HSE run on InGaZnO4 (P2/m), hafnium–vacancy defect pair (Hf_In–V_Zn), Ga and Zn ordered in rows, charge 0, spin 1/2, on the In site with 6 O at a mean 2.19 Å, about C1 symmetry, nucleus: Ga with 4 O at 1.84 to 1.88 Å, 2.42 Å from the atom with the most spin (remark: this charge is never the stable one; the isotropic part lacks core polarization) finished: principal ⁶⁹Ga hyperfine value (smallest in size) = -53.4 MHz, principal ⁶⁹Ga hyperfine value (middle in size) = -55.8 MHz, principal ⁶⁹Ga hyperfine value (largest in size) = -57.1 MHz
HSE06-D3(BJ)//r2SCAN+rVV10 run on SiO2(101) surface in the α-cristobalite phase with a silanol number of 4.9 OH/nm² (single silanols), etch step (*O)3SiF + HF(g) + iPrOH(g) → (*O)2SiF2 + *OH + CH3(CH(CH3)(OH))(g) (HF breaking the Si-O back bond, with iPrOH as the proton's relay), computational cell spanning 1.63 nm² in the surface plane finished: lowest unoccupied level of the slab (after the step, with any gaseous product gone, relative to vacuum) = -1.54 eV
CCSD(T)//ωB97X-D3(BJ) run on gas-phase dissociative ionization e⁻ + SiMe2Cl → SiMe2⁺ + Cl + 2 e⁻ (remark: not checked against measurements) finished: thermochemical threshold energy at 0 K = 11.57 eV
r2SCAN-D4//ωB97X-D3(BJ) run on gas-phase dissociative ionization e⁻ + Cu(hfac)(vtms) → Cu(vtms) + hfac⁺ (rearranged) + 2 e⁻, hfac: hexafluoroacetylacetonato, vtms: vinyltrimethylsilane (remark: not checked against measurements) finished: thermochemical threshold energy at 0 K = 15.44 eV